First-principles data

clean Si(001)-2x1, reaction AsH3(g) → AsH2* + H* (dissociative adsorption) at the two atoms of one dimer (bare Si and bare Si), A = 2.36 nm² per surface cell
functional: r²SCAN+rVV10
zero-point vibrational energy (ZPVE) correction to the barrier height, measured from the adsorbed state: -0.09 eV
zero-point energy correction to the transition-state energy relative to the separated reactants: -0.01 eV
ZPE shift of the initial-state adsorption energy (before reaction): 0.07 eV
change in zero-point energy from the separated reactants to the product: 0.07 eV

α-cristobalite SiO2(101) with 4.9 single Si-OH groups per nm², reaction O-SiMe2(NMe2)* + H2O → O-SiMe2(OH)* + HNMe2 (co-reactant's ligand exchange; following O-H* + SiMe2(NMe2)2 → O-SiMe2(NMe2)* + HNMe2; the grafted Si is bonded to one O of the surface), A = 1.63 nm² per surface cell
functional: r²SCAN+rVV10
zero-point vibrational energy (ZPVE) correction to the barrier height, measured from the adsorbed state: 0.01 eV
zero-point energy correction to the transition-state energy relative to the separated reactants: 0.12 eV
ZPE shift of the initial-state adsorption energy (before reaction): 0.11 eV
ΔZPE of reaction (separated reactants → separated products): 0.17 eV